PBEsol predicts that the (010) surface of InAlO3 in Cc (9.1 Å film) (remark: doubtful: the cells may differ in a second way, such as a distortion that only some of them made, so their differences needn't come from the stated change) has a film thickness (nucleus to nucleus) of 8.083 angstrom.
LDA predicts that Sn3Ge2Si4C3 in Cm (remark: doubtful: it includes the strain energy of another functional's geometry) has a formation energy of 0.47 eV atom⁻¹.
optB88-vdW gives ZrN in P63/mmc (under +0.8% of biaxial strain in the (0001) plane) a near-Fermi-level density of states (DOS, window half-width ≈ 0.4 eV) of 0.262 states/eV per atom.
r2SCAN+rVV10 predicts that a free-standing 2D crystal of GeSb2Te4 in R3m (2-layer slab) (remark: doubtful) has a conduction band minimum below the vacuum level of 4.15 eV.
PBEsol predicts that orthorhombic P2W(010) surface (11.1 Å thin film) has a surface energy σ of 1.70 J/m².
HSE06@PBE gives the (10-10) surface of 2H-SiC in P63mc (10.7 Å film, hydrogen-capped) an IP of 5.53 eV.
RPBE predicts that Mg2CdZnS4 in P3m1 (remark: doubtful: it includes the strain energy of another functional's geometry) has a formation energy of -1.05 eV atom⁻¹.
r²SCAN gives Ge at the P position (GeP) in CCa2P2Sc2 in P-6m2 (Ge doping level: 25%) a near-Fermi-level density of states (DOS, window half-width ≈ 0.4 eV) of 0.202 states/eV per atom.
PBEsol gives AsClFe(010) surface in Pmn21 (22.9 Å thin film) (remark: doubtful) an average nearest-neighbor distance of 2.233 angstrom, a film thickness (nucleus to nucleus) of 21.93 angstrom and a shortest interatomic distance of 2.156 angstrom.
r²SCAN gives Pb3CdSeSTe2 in P1 (remark: doubtful) an electron band mass of 0.20 m_e.
PBE gives C substituting for H in BaGa2H2 in P-3m1 (1 in 12) a lattice parameter along the a axis of 4.534 angstrom, a lattice parameter c of 5.194 angstrom, an average distance from the dopant atom to the nearest neighboring atom of 1.900 angstrom and a lattice volume change on a per-atom basis of 4.304 %.
HSE06 gives a free-standing 2D crystal of S2Se2SiSn in Pm (layer count 1) (remark: doubtful) an IP of 6.20 eV.